Computed values

bixbyite diindium trioxide, Ge_In-Mg_In pair, charge +1, spin 1/2, on the In site with 6 O at a mean 2.18 Å and the In site with 6 O at a mean 2.19 Å, about C1 symmetry, nucleus: In with 6 O at 2.16 to 2.32 Å, 2.32 Å from the atom with the most spin; DD-PBE0 on HSE06 geometries (remark: a lower, rearranged state exists); quadrupolar coupling constant C_Q of ¹¹⁵In: 176 MHz; site spin magnetisation (Voronoi-cell integration): -0.005 electrons